Calculated properties

At the DD-r2SCANH with spin-orbit coupling level, ZnWO4 (space group P2/c) shows a DD-r²SCANH Eg(min. direct) − Eg(fundamental) of 0.04 eV.